{"formula": "Tl4InBr5", "sg": "I4/m, tetragonal", "xc": "HSE06", "E_form [eV/atom]": -0.93}
{"formula": "BaNb2O6", "sg": "Pbam", "xc": "r2SCAN+D3(BJ)-ATM", "E_form [eV/atom]": -3.14}
{"formula": "Fe2Pd7", "sg": "Fmmm, orthorhombic", "xc": "r2SCAN", "E_form [eV/atom]": -0.16}
{"formula": "Tl5Cl3Br2", "sg": "C2/m", "xc": "PBEsol", "E_form [eV/atom]": -0.92}